Simulation summary

compound  case  functional  remark  result
amorphous In-Ga-Zn oxide (In:Ga:Zn = 2:3:1)  Ga atom (bonded to 4 O; 3.59 Å from the defect) at interstitial H (charge -1; as H on metal; nearest metals Ga at 1.6 Å, In at 1.9 Å, Ga at 2.9 Å, In at 3.3 Å and Ga at 3.4 Å)  HSE06 on r²SCAN geometries  such values missed their lab check; a learned potential made the glass; usually not the lowest form at this charge; includes a lasting rearrangement of the glass  quadrupole coupling C_Q of ⁷¹Ga 17.6 MHz
amorphous Ga-Zn oxide (Ga:Zn = 1:5)  O atom (neighbours Ga at 1.88 Å (which has 4 O), Zn at 1.97 Å (4 O), Zn at 2.01 Å (3 O), Zn at 2.03 Å (4 O); 3.19 Å from the defect) at an O vacancy (charge +2; the missing O was bonded to 2 Ga and 1 Zn; nearest metals Zn at 2.3 Å, Ga at 2.9 Å, Ga at 2.9 Å, Zn at 3.0 Å and Zn at 3.2 Å), 1 eV broadening, energy scale calibrated to ZnO's measured peak  LAK with a full core hole on r²SCAN geometries  not checked against measurements; a learned potential made the glass; includes a lasting rearrangement of the glass  peak cross-section of the O K-edge absorption (1st of 3 peaks) 0.99 Mb; peak cross-section of the O K-edge absorption (2nd of 3 peaks) 0.74 Mb; peak cross-section of the O K-edge absorption (3rd of 3 peaks) 0.73 Mb
HfO<sub>2</sub>/Si(001)  Si atom (bonded to 1 B at 2.04 Å and 3 Si at 2.35 to 2.37 Å; bonded to the added B; 1.8 Å into the Si from the interface) at a Si dangling bond (backed by two Si and one O) with B in place of the Si (charge 0; 1.1 Å into the Si from the interface) in a stack  r²SCAN ΔSCF on HSE06 geometries  atoms' shifts narrowly missed their lab check; one small model of the interface; the frozen core made Si's shifts 12% too large in test molecules  core-level Si 2p binding-energy shift (relative to the mean line inside the Si without the defect) -0.45 eV
gaseous Mn(CF3)(CO)5  name: pentacarbonyl(trifluoromethyl)manganese  ωB97M-V//ωB97X-D3(BJ)  not checked against measurements; the double hybrid and the other functionals disagree  vertical ionization energy 9.08 eV
pristine β-Si<sub>3</sub>N<sub>4</sub>(0001)  surface N atom (bonded to H and 2 Si; 0.3 Å below the adsorbate-free surface's top heavy atom) beside reacted hexafluoroacetylacetone (enol) (split into C5HF6O2 (on N and Si) and H (on N)), adsorbed at an areal density of 0.67/nm²  HSE06 ΔSCF on r²SCAN+rVV10 geometries  its lab check passed, but had no case like this; the surface is metastable, as it has a lower form; other products may be lower  core-level N 1s binding energy (from the vacuum level of the adsorbate-free surface, calibrated to one measured line) 403.21 eV; core-level N 1s binding-energy shift (relative to the substrate's own line) 0.56 eV
an extra Ni atom in fluorosilicate glass (SiOF) with 7% F  charge +1, mean over cells  r2SCAN  not checked against measurements; the glass is a bond-switching model  barrier to migrate 10 Å from its lowest site 0.74 eV
indium gallium oxide (amorphous, 1 In per 2 Ga)  O atom (bonded to 3 Ga; 3.24 Å from the defect) at an O vacancy with one H 2.3 Å away (charge -1; as H on metal; the missing O was bonded to 1 In and 3 Ga; the metals nearest to the vacant site are Ga at 1.6 Å, Ga at 1.7 Å, Ga at 2.3 Å, In at 2.7 Å and Ga at 3.3 Å)  r2SCAN  such values missed their lab check; a learned potential made the glass; metals trap two of the electrons, and in HSE06 such forms are almost never as stable as charge +1  quadrupole coupling C_Q of ¹⁷O 6.91 MHz; field-gradient asymmetry η 0.28
germanium (111) surface, fully hydrogen-terminated with one H per top Ge atom, after adsorbing 6.4 H per nm²  1.25 nm² surface cell  r²SCAN+rVV10  a rebuilt layer, which a real surface needn't reach; this method missed its lab check on level shifts  highest occupied level of the slab's upper half (relative to vacuum) -4.59 eV; lowest unoccupied level of the slab's upper half (relative to vacuum) -3.65 eV
N2 adsorbed on Rh(111) precovered with 1.9 (EtCp) per nm²  1.57 nm² cell  RPBE//rev-vdW-DF2  the same calculation in rev-vdW-DF2 missed its lab check on clean surfaces  adsorption energy (negative if bound) -0.04 eV
single Al atom adsorbed on the Ta(110) surface at a biaxial tensile strain of 3%  -  r²SCAN+rVV10  this method missed its lab check on metal adatoms  adsorption energy from the free atom (negative if bound) -4.070 eV
amorphous In-Ga oxide (In:Ga = 1:5)  O atom (neighbours Ga at 1.83 Å (which has 4 O), Ga at 1.87 Å (4 O), Ga at 1.89 Å (4 O)), defect-free, quenched sample 4, 1 eV broadening, energy scale calibrated to ZnO's measured peak  r²SCAN with half a core hole  such values missed their lab check; a learned potential made the glass  onset of the O K-edge absorption (where the cross-section reaches 0.25 Mb) 533.43 eV; centroid of the O K-edge absorption (over 528 to 548 eV) 539.50 eV; peak energy of the O K-edge absorption (1st of 3 peaks) 535.9 eV; peak energy of the O K-edge absorption (2nd of 3 peaks) 539.9 eV; peak energy of the O K-edge absorption (3rd of 3 peaks) 545.7 eV
excess Co atom in non-crystalline GeSe  average of the lowest-energy sites of the cells  r²SCAN+rVV10 on r²SCAN geometries  not checked against measurements; a learned potential made the glass; charge or spin leaves the guest in some cells; an electronic state is unsure  transition level above valence band (0/-1) 0.63 eV
low-cristobalite SiO<sub>2</sub>(101) carrying 4.9 single (Q³) SiOH groups per 100 Å²  reaction O-SiH2(NHtBu)* + HCOOH → O-SiH2(O2CH)* + tBuNH2 (co-reactant's ligand exchange; following O-H* + SiH2(NHtBu)2 → O-SiH2(NHtBu)* + tBuNH2; the grafted Si is bonded to one O of the surface), 1.63 nm² supercell  HSE06-D3(BJ)//r²SCAN+rVV10 with a ωB97M-V cluster correction  r2SCAN+rVV10 missed its lab check on barriers; a barrierless path may exist; a higher saddle may lie on the way; a lower path may exist; the by-product is still bonded; the saddle covers only a later part of the step; the saddle covers only part of the step  reverse barrier (from the adsorbed products) 0.02 eV
CCTBA on a clean Pd(111) surface  undissociated, 0.61 molecules/nm²  r²SCAN+rVV10  this method missed its lab check; partly dissociated, with a bond stretched by over 18%  adsorption energy (negative if bound) -5.50 eV
Zn grain-boundary diffusion in the (11-24)[1-100] symmetric tilt GB of HCP Ru  -  RPBE  the same calculation in r2SCAN missed its lab check  energy of the substitutional Zn above the most stable state of Zn there 0.00 eV; energy of the pair of substitutional Zn and a vacancy on Ru sites above the most stable state of Zn there 1.30 eV; energy of the Zn interstitial or interstitialcy above the most stable state of Zn there 0.85 eV
wet-etch step in which aqueous HF<sub>2</sub>⁻ breaks the Si-Ge bond of the SiGe cluster model SiH<sub>2</sub>(GeH<sub>3</sub>)-GeH<sub>3</sub>  associative pathway, 6 additional explicit waters, etchant concentration 1 mol/L  PBE0-D3(BJ)/SMD//B3LYP-D4  this method missed its lab check; no saddle was found, so a constrained structure stands in for it  Gibbs energy of the second transition state relative to the separated reactants (Si-Ge breaks, 25 °C) 91.0 kJ/mol; Gibbs energy of the third transition state relative to the separated reactants (Si-F forms and H transfer, 25 °C) 93.5 kJ/mol